[r²SCAN+rVV10 on rev-vdW-DF2 geometries] bare TiN(100), ordered monolayer of the phosphonic acid C11H23O3P (R-PO(OH)2 → RPO3H* + ½ H2, R = undec-10-enyl), 3.2 molecules per nm², 2 per cell (remark: not checked against measurements): per-molecule reaction energy ΔE_r (from the uncoated surface and gaseous reactant, ΔE_r < 0 favorable) = -4.13 eV, WF of the uncoated surface = 2.79 eV
[BEEF-vdW + harmonic transition-state theory on rescaled rev-vdW-DF2 geometries and vibrations] Cl ingress at the Si-terminated (011) face of IrSi, axis setting b < a < c, 1.3 Cl atoms nm⁻², from the most stable adsorption site to that in the 0–2.15 Å depth window (remark: not checked against measurements; a whole plane shifted sideways, so it may depend on the slab's size; the saddle leads to a state with a displaced host atom): decimal logarithm of the rate constant k in reciprocal seconds at 200 °C = -64.2, decimal logarithm of the rate constant k in reciprocal seconds at 300 °C = -50.9, decimal logarithm of the rate constant k in reciprocal seconds at 400 °C = -41.6
[HSE06 ΔSCF on r²SCAN+rVV10 geometries] hydroxylated wurtzite ZnO(0001), with 5.6 bridging OH per nm², surface Zn atom (bonded to 3 O; 1.5 Å below the adsorbate-free surface's top heavy atom) beside reacted AlMe3 (split into C2H6Al (on O) and CH3 (on Zn)), coverage 0.92 per nm² (remark: its lab check passed, but had no case like this; the slab has an unscreened polarization field; the slab's own field lowers the top's lines by roughly 0.2 eV against the substrate's; other products may be lower): ΔBE(Zn 2p3/2) vs. the substrate peak = 0.68 eV
[RPBE//rev-vdW-DF2] the reaction SiBr3I* → SiBr2I* + Br* on Si-terminated Mo5Si3(110) (remark: not checked against measurements): energy change of the surface reaction, each species adsorbed on its own = -1.01 eV
[HSE06] near-interface Si vacancy in SiO2/Si0.75Ge0.25(110) with the Si0.75Ge0.25 strained to match Si, z = 8.7 Å into Si0.75Ge0.25, with z = 0 at interface 1, site surrounded by 3 Ge and 1 Si nearest neighbours (remark: one site in one model): total spin moment in charge state +1 = 1 μ_B, closest Ge–Ge distance across the vacancy at charge +1 = 3.17 Å, largest local magnetic moment by Hirshfeld analysis, on Si, charge state +1 = 0.42 μ_B
[rev-vdW-DF2] one H atom adsorbed on a monolayer of h-BN (remark: not checked against measurements): adsorption energy relative to the free atom (negative = bound) = -0.154 eV
[r²SCAN] sapphire (aluminum oxide), C–Y defect pair (C_O–Y_Al), lowest-energy structure taken separately for each charge (remark: not checked against measurements): trace of the relaxation volume tensor for q = -1, E_F at the VBM = 20.2 Å^3, relaxation volume at charge -1, Fermi level at the bottom of the conduction band = 12.2 Å^3
[RPBE at r²SCAN's lattice] wurtzite gallium(III) nitride, S–Zn defect pair (S_N–Zn_Ga), Cs-symmetric defect, net charge 0: ⟨d(S–Ga)⟩ over 3 Ga neighbors of the defect S = 2.233 Å
[PW6B95-D3(BJ)//ωB97X-D3(BJ)] reactant complex of the gas-phase protolysis Pt(CH3)2(cod) + CH3CH(CH3)OH → Pt(CH3CH(CH3)O)(CH3)(cod) + CH4, singlet; cod: 1,5-cyclooctadiene (remark: not checked against measurements): enthalpy minus the summed enthalpies of the isolated reactants, all at 298 K = -29.3 kJ mol⁻¹
[r²SCAN+rVV10] H-terminated Si(100)-(2×1) (one H per dimer atom), etch step (*Si)2(*SiH)Si(NH2) + HCl(g) → (*Si)2SiCl(NH2) + *SiH2 (HCl breaking the Si-Si dimer bond), 1.18 nm² surface cell (remark: this method missed its lab check on barriers; a higher saddle may lie on the way; a proton is already shared or passed in the adsorbed state): activation barrier relative to the adsorbed reactants = 1.39 eV
[DD-r²SCAN] monoclinic zirconium dioxide [No. 14], Ta–H defect pair (Ta_Zr–H_i), lowest-energy structure taken separately for each charge (remark: the supercell may bias an open shell's anisotropy; not checked against measurements): lowest eigenvalue of the elastic dipole tensor in charge state -1, with the Fermi level at the VBM (positive for lattice expansion) = -4.7 eV, middle eigenvalue of the elastic dipole tensor, charge state -1, E_F at the valence band maximum (positive for lattice expansion) = 0.9 eV, largest principal value of the elastic dipole tensor in charge state -1 with the Fermi level at the VBM (positive for lattice expansion) = 4.9 eV
[r²SCAN molecular dynamics] initially bare amorphous HfO2, then modified (O replaced by 2 Br: 0.8 per nm²), recoil ejection of Hf from the surface, kick along the outward normal to the Hf atom, which has 5 Hf-O and 1 Hf-Br bonds to the surface and lies 1.65 Å below the highest atom, 1.19 nm² cell at 0 K, one trajectory after a recoil of 19.2 eV, the departing fragment being the kicked atoms with any ligands that hung on them, less any that have broken away (remark: a learned potential made the glass): rise of the departing fragment at a time of 13.1 fs = 0.58 Å, rise of the departing fragment at a time of 23.93 fs = 1.03 Å, rise of the departing fragment at a time of 38.11 fs = 1.56 Å, rise of the departing fragment at a time of 50.96 fs = 2.01 Å, rise of the departing fragment at a time of 67.31 fs = 2.54 Å, rise of the departing fragment at a time of 85.09 fs = 3.03 Å